Compound & Theory & Remark & Electronic dielectric constant & Static dielectric constant \\
\hline
a-ZrHfLaOx (Zr:Hf:La = 50:27:23) & r2SCAN+rVV10 & a learned potential made the glass & 4.48 & 25.5 \\
a-SnGaAlOx (Sn:Ga:Al = 55:29:16) & r2SCAN+rVV10 & a learned potential made the glass & 3.87 & 13.1 \\
amorphous Si76Al24 oxide & r2SCAN+rVV10 & a learned potential made the glass; the cells have voids & 2.18 & 4.21 \\
a-As–S (16 at.% As and 84 at.% S) & r2SCAN+rVV10 & a learned potential made the glass & 4.94 & 5.82 \\
a-AlSiZrOx (Al:Si:Zr = 51:25:24) & r2SCAN+rVV10 & a learned potential made the glass & 3.10 & 9.60 \\
a-TaAlOx (Ta:Al = 65:35) & r2SCAN+rVV10 & a learned potential made the glass & 3.79 & 15.6 \\
amorphous Zr58Hf42 oxynitride with 20% N & r2SCAN+rVV10 & a learned potential made the glass & 5.30 & 24.9 \\
amorphous Zr53Hf40La7 oxynitride with 50% N & r2SCAN+rVV10 & a learned potential made the glass & 6.40 & 30.8 \\